## MgInNb6 (P-4m2), 2 + 2 superlattice
GGA-PBEsol results
ΔE_f: 0.12 eV/atom

## chalcopyrite silver aluminum sulfide (I-42d)
PET-OMAD-S (machine-learned potential) results
ΔE_f: -0.76 eV/atom

## CdHgZn2Te4 (P3m1), 1 + 1 superlattice
GGA-PBEsol results
ΔE_f: -0.29 eV/atom

## Ni4GaGeAl2 (P4/mmm), 1 + 1 superlattice
r²SCAN results
remark: doubtful: it includes the strain energy of another functional's geometry
ΔE_f: -0.43 eV/atom

## Ti2Zr2SiGe (Amm2), 1 + 1 superlattice
GGA-PBEsol results
ΔE_f: -0.71 eV/atom

## Fe4MnPtPd2 (Pmmm), 2 + 2 superlattice
SevenNet-0 (machine-learned potential) results
ΔE_f: -0.08 eV/atom

## ThZn2 (P6/mmm)
DFT-LDA results
remark: doubtful: it includes the strain energy of another functional's geometry
ΔE_f: -0.24 eV/atom

## B1 aluminum phosphide
SCAN results
remark: doubtful: it includes the strain energy of another functional's geometry
ΔE_f: -0.39 eV/atom
measured: AlP (F-43m): formation enthalpy = -166.5 kJ/mol (single crystal, 298 K)

## CoNiGe4 (P4/mmm)
GGA-PBE results
remark: doubtful: it includes the strain energy of another functional's geometry
ΔE_f: -0.14 eV/atom

## K2CdPbPSb (Pc), 2 + 2 superlattice
PET-OMAD-S (machine-learned potential) results
ΔE_f: -0.25 eV/atom

## BaAsP (P6/mmm), 2 + 2 superlattice
SevenNet-l3i5 (machine-learned potential) results
ΔE_f: -0.64 eV/atom

## Hf2ZrSnH8 (R-3m), 2 + 2 superlattice
GGA-PBEsol results
ΔE_f: -0.31 eV/atom